DFT results

| crystal | space group | system | method | remark | result |
|---|---|---|---|---|---|
| CdZn3O4 | Cm, No. 8 | - | MACE-MPA-0 (machine-learned potential) | - | arithmetic mean of the Voigt and Reuss shear moduli 31.16 GPa; Young's modulus (Voigt–Reuss–Hill average) 85.65 GPa |
| AlB2P3(110) | Cmc2_1, No. 36 | 5.2 Å slab | PBE | - | surface energy 1.13 J m-2 |
| Cu | - | - | PBEsol | doubtful: the k-mesh, or the interpolation on it, may be too coarse | DOS near EF (about ±0.4 eV) 0.295 states/eV per atom |
| delafossite CuInO2(10-10) | - | 6.8 Å slab | r2SCAN | doubtful: it includes the strain energy of another functional's geometry | surface energy 1.52 J m-2 |
| monoclinic NaNiO2(100) | - | 7.5 Å slab | r2SCAN | - | surface energy 1.27 J m-2 |
| SnSiGe2(100) | Pmn2_1, No. 31 | film thickness: 6.2 Å, termination: H | PBEsol | - | E_vac − E_VBM 4.66 eV |
| Mo2S3Se | P2_1/m, No. 11 | 2D sheet, 2 layers thick | LDA | - | E_vac − E_VBM 5.94 eV |
| NaBiSe2 | R3m | (11-20) surface, 7.4 Å film | PBE | - | theoretical band-gap energy 1.51 eV |
| ZrSn3Se2S6 | C2/m, No. 12 | - | r2SCAN+D3(BJ) | - | formation energy -0.80 eV per atom |
| CdSc2Se4 | P-42m, No. 111 | - | r2SCAN | - | mean atomic volume 29.7 A^3/atom |
| PdHg2Al | Pm, No. 6 | - | PBEsol | - | DOS near EF (about ±0.4 eV) 0.338 states/eV per atom |
| Li2TaNbO6 | Fm-3m, No. 225 | - | MS2 | doubtful: it includes the strain energy of another functional's geometry | formation energy -2.49 eV per atom |
| WMoN2 | P3m1, No. 156 | neutral vacancy on the Mo sublattice (V_{Mo}), simulation box of 36 atoms | r2SCAN | - | mean outward displacement of first-shell atoms from the defect site 0.062 angstrom; largest displacement magnitude among host-lattice atoms 0.297 angstrom |
| MgMnTi2O6 | R3, No. 146 | - | PBE | - | maximum atom-resolved spin moment 4.320 μB |
| PtAu | - | film, in (110) orientation,, t_film ≈ 12 Å, surface ∥ parent {100}_cubic, outermost Au → Hg | PBE | - | workfunction 4.95 eV |
| Zr2N(100) | P4_2/mnm, No. 136 | 10.7 Å slab | PBEsol | - | workfunction 3.35 eV |
| Ge4SSe3 | - | 2D sheet | r2SCAN | - | theoretical width of the largest electronic gap close to EF 1.147 eV; theoretical HOMO-LUMO energy gap ΔEHL 1.147 eV |
| GeCSi6 | P-42m, No. 111 | - | optB88-vdW | - | theoretical band-gap energy 0.00 eV |
| HfSe2 | - | 2D sheet | PBE | - | mean 2D Young's modulus 72.89 N/m |
| LuHf2Zr | P-6m2 | (11-20) surface, 9.7 Å film | PBEsol | - | ⟨dNN⟩ 3.035 angstrom; slab thickness between the outermost nuclei 8.448 angstrom; minimum interatomic distance 2.937 angstrom |
| SnPbGeSiO8 | P2, No. 3 | - | PBE | - | mixing enthalpy with respect to P2 SnGe2SiO8 and P2 SnPb2SiO8 53.67 meV atom⁻¹ |
| Ti3SnS8 | P-3m1 | - | PBE+D3(BJ) | - | DOS near EF (about ±0.4 eV) 0.194 states/eV per atom |
| W2SSeTe2 | P3m1, No. 156 | neutral vacancy on the Te sublattice (V_{Te}) (site 2 of 2), simulation box of 24 atoms | r2SCAN+rVV10 | - | mean outward displacement of first-shell atoms from the defect site -0.129 angstrom; largest displacement magnitude among host-lattice atoms 0.160 angstrom |
| WSiC2(11-20) | P6_3mc, No. 186 | 4.7 Å slab | PBEsol | - | DOS near EF (about ±0.2 eV) 0.330 states/eV per atom |